Calculated properties

When LaYP2 [R-3m] is calculated with r²SCAN+D3(BJ), the DOS near EF (about ±0.4 eV) is 0.087 states/eV per atom.
When TaSe2 [P-6m2] is calculated with r²SCAN+D3(BJ), the DOS near EF (about ±0.4 eV) is 0.637 states/eV per atom.
We ran vdW-DF3-opt1 on the BaNiZnAs2 (100) surface [I-4m2] (4.1 Å slab) and found that its DOS near EF (about ±0.2 eV) is 0.822 states/eV per atom.
When a (010) slab of Zr2O (≈8 Å thick, Zr → Ti substitution at the outermost Zr sites) is calculated with MS1, the net spin moment is 0.45 μB/atom.